Calculated properties

formula & case & method & remark & C_Q(⁷¹Ga) [MHz] & η (EFG) \\
\hline
Ga-Zn-O in the amorphous phase (Ga:Zn at. ratio 5:1) & Ga atom (with a share of the trapped electrons; neighbours O at 1.91, 1.92, 2.10 and 2.17 Å; nearest metal Ga at 2.40 Å; 4.66 Å from the defect) at interstitial H (charge -1; as a hydroxyl; nearest metals Ga at 2.3 Å, Ga at 2.4 Å, Ga at 2.4 Å, Zn at 2.7 Å and Ga at 3.1 Å) & r2SCAN meta-GGA & such values missed their lab check; a learned potential made the glass; metals trap two of the electrons; includes a lasting rearrangement of the glass & -30.9 & 0.28 \\